Computed values

According to rev-vdW-DF2, the band of the bend of SiH bonded to four Mo (the lower in wavenumber of 2 such; one mode per cell) at the reacting site before the step SiH2* → SiH* + H* (earlier: SiH4 dissociates at its bond to H, then the fragment gives H to the face) on Mo(110) (clean) (simulation cell of 1.1 nm²) (remark: such values missed their lab check in r2SCAN+rVV10) has a harmonic wavenumber of 436 cm-1.

According to r2SCAN meta-GGA, substitutional carbon on the nitrogen site complexed with antisite nitrogen on the oxygen sublattice (CN–NO) in sinoite (disilicon dinitride oxide) (charge +2, C1 symmetry, local vibrational mode: the 2nd highest of 2, mainly a stretch of Si-N, in a phonon gap) (remark: its lab check passed, but had no case like this; may lie within the host's longitudinal optical band) has a harmonic wavenumber of 811 cm-1, a harmonic wavenumber (¹⁵N in place of ¹⁴N at the defect's N) of 798 cm-1, a harmonic wavenumber (¹³C in place of ¹²C at the defect's C) of 809 cm-1 and a harmonic wavenumber (³⁰Si in place of ²⁸Si at a Si 1.77 Å from the defect's N) of 805 cm-1.

According to r²SCAN+rVV10, a loss peak (mostly the O-H stretch of OH bonded to two Al; the higher in wavenumber of 2 such) in the infrared difference spectrum (after less before, reacting groups only, field normal to the surface, 20 cm-1 line width) of the step O-H* + HfBr4 → O-HfBr3* + HBr on hydroxylated α-Al2O3(0001), with 15.3 bridging OH per nm² (1.4 nm² cell) (remark: such values missed their lab check in r2SCAN+rVV10; the product may have lower forms) has a harmonic wavenumber of 3865 cm-1.

According to r²SCAN+rVV10, the band of the antisymmetric C-H stretch of CH3 bonded to Si (4 modes per cell) at the reacting site after the step O-H* + SiMe3(OEt) → O-SiMe2(OEt)* + CH4 on α-cristobalite SiO2(101) with 4.9 single silanols per nm² (1.6 nm² cell) (remark: such values missed their lab check in r2SCAN+rVV10; the product may have lower forms) has a harmonic wavenumber (intensity-weighted mean) of 3101 cm-1, an anharmonic wavenumber (Morse estimate) of 2975 cm-1 and a harmonic wavenumber with D in place of H of 2294 cm-1.

According to r²SCAN+rVV10, the band of the twist of NH2 bonded to two Ir (the lower in wavenumber of 2 such; one mode per cell) at the reacting site after the step N2H4 → NH2* + NH2* (N2H4 dissociates at its N-N bond) on Ir(111) (clean) (simulation cell of 1.0 nm²) (remark: such values missed their lab check in r2SCAN+rVV10; the product may have lower forms) has a harmonic wavenumber of 781 cm-1 and a harmonic wavenumber with D in place of H of 552 cm-1.

According to r²SCAN+rVV10, the band of the bend of GeH bonded to B and two Ge (mixed with the Ge-B stretch of BH2 bonded to two Ge; skeletal bend at GeH bonded to B and two Ge; the lower in wavenumber of 2 such; one mode per cell) at the reacting site after the step BH3(g) → BH2* + H* (at the two atoms of one dimer (bare Ge and bare Ge)) on clean Ge(001)-(2×1) surface (simulation cell of 2.6 nm²) (remark: other bonds also changed, which the equation doesn't show; the product may have lower forms) has a harmonic wavenumber of 495 cm-1.

At the rev-vdW-DF2 level, the band of the torsion of CH3 bonded to two Ru (one mode per cell) at the reacting site after the step AlMe3 → AlMe2* + Me* on bare Ru(0001) (1.0 nm² cell) (remark: such values missed their lab check in r2SCAN+rVV10; the product may have lower forms) shows a harmonic wavenumber of 326 cm-1.

At the RPBE at r²SCAN's lattice level, substitutional iron on the gallium site complexed with a beryllium interstitial defect (Fe_Ga–Be_i) in wurtzite gallium mononitride (space group P63mc, No. 186) (charge +2, Cs symmetry, local vibrational mode: the highest of 5) shows a harmonic wavenumber of 841 cm-1.

According to RPBE at r²SCAN's lattice, substitutional fluorine on the oxygen site complexed with a hydrogen interstitial defect (F_O–H_i) in polar orthorhombic hafnium(IV) oxide (space group Pca21, No. 29) (charge -2, at a 3-fold site of O, C1 symmetry, local vibrational mode: the 2nd highest of 3) has a harmonic wavenumber (96-site cell, one k-point) of 1301 cm-1.

According to HSE06 at r²SCAN's lattice, substitutional lithium on the zinc site complexed with a hydrogen interstitial defect (Li_Zn–H_i) in zinc blende ZnSe (charge 0, C3v symmetry, local vibrational mode: the 2nd highest of 3, 2-fold degenerate) (remark: the cell may be too small) has a harmonic wavenumber (64-site cell, one k-point) of 475 cm-1.

At the r²SCAN+rVV10 level, the band of the rock of NH2 bonded to Ge (one mode per cell) at the reacting site after the step NH3(g) → NH2* + H* (at neighbouring atoms of two dimers in one row (bare Ge and bare Ge)) on clean Si(001)-(2×1) surface (simulation cell of 2.4 nm²) (remark: the product may have lower forms) shows a harmonic wavenumber of 891 cm-1 and a harmonic wavenumber with D in place of H of 659 cm-1.

According to RPBE at r²SCAN's lattice, substitutional oxygen on the phosphorus site complexed with substitutional oxygen on the phosphorus site (OP–OP) in ZB indium monophosphide (charge 0, C2v symmetry, local vibrational mode: the highest of 5, shared by the defect's O and O) has a harmonic wavenumber (64-site cell, one k-point) of 389 cm-1.

At the r²SCAN+rVV10 level, the band of the scissor of NH2 bonded to Si (mixed with the scissor of NH2 bonded to Hf; 3 modes per cell) at the reacting site before the step N-H* + N-Hf(NH2)3* → (N)2Hf(NH2)2* + NH3 (earlier: HfCl4 binds at N-H and loses Cl as HCl, then NH3 replaces the grafted group's Cl with NH2, releasing HCl (three times)) on β-Si3N4(0001) with NH2 and NH coverages of 6.0 and 6.0 nm⁻² (simulation cell of 1.5 nm²) (remark: such values missed their lab check in r2SCAN+rVV10) shows a harmonic wavenumber (intensity-weighted mean) of 1577 cm-1 and a harmonic wavenumber with D in place of H of 1173 cm-1.

At the DFT (PBEsol) level, the band of the twist of CH2 bonded to C and O (3 modes per cell) at the reacting site after the step O-H* + Si(OEt)4 → O-Si(OEt)3* + EtOH on amorphous InGaZnO4 with a surface OH density of 6.9 nm⁻² (simulation cell of 1.2 nm²) (remark: such values missed their lab check in r2SCAN+rVV10; one small patch, and a learned potential made the glass; the product may have lower forms) shows a harmonic wavenumber (intensity-weighted mean) of 1261 cm-1.

According to r²SCAN+rVV10, the band of the less bonded S-H stretch of hydrogen-bonded SH2 bonded to Zn (2 modes per cell) at the reacting site before the step S-H* + MoO2Cl2 → S-MoO2Cl* + HCl on H2S/zb-ZnS(110) (one molecule per top-layer Zn, 1/3 dissociated into SH and H) (simulation cell of 1.2 nm²) has a harmonic wavenumber (intensity-weighted mean) of 2447 cm-1 and a harmonic wavenumber with D in place of H of 1756 cm-1.

At the r2SCAN meta-GGA level, In on Cd's site next to interstitial H in zinc-blende CdTe (space group F-43m) (charge 0, C3v symmetry, local vibrational mode: the 2nd highest of 3, a bend or wag of H across its bond to In, 2-fold degenerate) shows a harmonic wavenumber of 561 cm-1, a harmonic wavenumber (64-site cell, one k-point) of 565 cm-1 and a harmonic wavenumber (D in place of the defect's H) of 399 cm-1.